DFT results

[r²SCAN] O vacancy in the near-interface region of the SiO2/4H-SiC stack with polar interfaces, model 3, 0.7 Å into the amorphous SiO2 from interface 1, the Si face, (0001), of 4H-SiC against SiO2, total charge 0, reaction: among the atoms of Si-Si + H2, a step that breaks H-H and forms Si-H and Si-H (remark: one path at one site in one model; not checked against measurements): initial-state energy, E_IS, with the lone neutral site and H2 in the gas phase as the energy zero = -0.02 eV, E_FS relative to neutral site + H2(g) = -2.00 eV
[RPBE] an O vacancy near the interface of orthorhombic Hf0.5Zr0.5O2(100) on amorphous Al2O3, 1.3 Å into the amorphous Al2O3 from interface 1, total charge 0, reaction: the O vacancy + H2 → 2 H on its cations (remark: one path at one site in one model; the H2 is bound to the site; the reactants have a lower arrangement; not checked against measurements): initial-state energy, E_IS, with the lone neutral site and H2 in the gas phase as the energy zero = 1.81 eV
[r²SCAN] O vacancy close to the Si(001)/HfO2 interface, 1.0 Å into the amorphous HfO2 from interface 2, the lower (001) face of Si against HfO2, total charge 0, reaction: the O vacancy + H2 → 2 H on its cations (remark: one path at one site in one model; the H2 is bound to the site; may include a change elsewhere in the stack; not checked against measurements): initial-state energy, E_IS, with the lone neutral site and H2 in the gas phase as the energy zero = 0.61 eV, transition-state energy, E_TS, with the bare neutral site and H2 in the gas phase as the energy zero = 0.66 eV, E_FS relative to neutral site + H2(g) = -0.66 eV
[HISS] near-interface Hf-O bond (regular, non-defective) in the HfO2/GaAs(110) stack, 1.8 Å into the amorphous HfO2 from interface 1, the upper (110) face of GaAs against HfO2, total charge 0, reaction: Hf-O + H2 → Hf-H + H-O (remark: one path at one site in one model; the reactants have a lower arrangement; not checked against measurements): initial-state energy, E_IS, with the lone neutral site and H2 in the gas phase as the energy zero = 0.55 eV
[HISS] oxygen vacancy (V_O) close to the interface between amorphous HfO2 and amorphous SiO2 (model 2), 2.6 Å into the amorphous HfO2 from interface 1, total charge 0, reaction: the O vacancy + H2 → 2 H on its cations (remark: one path at one site in one model; not checked against measurements): initial-state energy, E_IS, with the lone neutral site and H2 in the gas phase as the energy zero = 0.65 eV, transition-state energy, E_TS, with the bare neutral site and H2 in the gas phase as the energy zero = 1.31 eV
[HISS] O vacancy in the vicinity of the a-HfO2/a-La2O3 interface, 0.5 Å into the amorphous La2O3 from interface 1, total charge 0, reaction: the O vacancy + H2 → 2 H on its cations (remark: one path at one site in one model; the start was held apart, and is no minimum; the H2 is bound to the site; not checked against measurements): initial-state energy, E_IS, with the lone neutral site and H2 in the gas phase as the energy zero = 0.20 eV
[HSE06] near-interface Al-O bond (regular, non-defective) in the Al2SiO5/GaN(0001) stack, 1.4 Å into the amorphous Al2SiO5 from interface 1, the Ga face, (0001), of GaN against Al2SiO5, total charge 0, reaction: Al-O + H2 → Al-H + H-O (remark: one path at one site in one model; the bonds that change differ from those named; not checked against measurements): initial-state energy, E_IS, with the lone neutral site and H2 in the gas phase as the energy zero = 0.66 eV, transition-state energy, E_TS, with the bare neutral site and H2 in the gas phase as the energy zero = 3.24 eV, E_FS relative to neutral site + H2(g) = 2.62 eV
[HSE06] a regular Si-N bond near the interface of nitrided SiO2 on Si(110), 0.2 Å into the amorphous SiO2 from interface 1, total charge 0, reaction: Si-N + H2 → Si-H + H-N (remark: one path at one site in one model; may include a change elsewhere in the stack; not checked against measurements): initial-state energy, E_IS, with the lone neutral site and H2 in the gas phase as the energy zero = 1.11 eV, transition-state energy, E_TS, with the bare neutral site and H2 in the gas phase as the energy zero = 2.18 eV, E_FS relative to neutral site + H2(g) = 0.30 eV